* Ga2Al2PAs3 (space group Amm2, orthorhombic): optB86b-vdW (remark: doubtful: it includes the strain energy of another functional's geometry) formation energy -0.42 eV/atom
* ZrTaTi2Ge2 (space group P4mm): DFT-PBEsol density of states within about 0.2 eV of the Fermi level 0.708 states/eV per atom, shear modulus (Hill average) 73.57 GPa, Young's modulus (Hill average) 191.1 GPa, elastic constant C11 210.7 GPa, elastic constant C12 153.5 GPa, elastic constant C13 95.96 GPa
* RuAl7 (space group P4/mmm, tetragonal): DFT-PBEsol lowest optical phonon at the zone centre (negative if imaginary) 91.09 cm⁻¹, resistivity from phonons at 300 K (in the basal plane) 11.10 μΩ cm, resistivity from phonons at 300 K (along c) 17.59 μΩ cm, electron-phonon coupling constant λ 0.543, electrons' mean free path at 300 K 7.740 nm
* Hf4NiSi (space group I422, tetragonal): MACE-MPA-0 (machine-learned potential) elastic constant C44 65.60 GPa, Poisson's ratio (Hill average) 0.319, longitudinal speed of sound in a polycrystal 4.236 km/s, transverse speed of sound in a polycrystal 2.183 km/s, elastic Debye temperature 275.9 K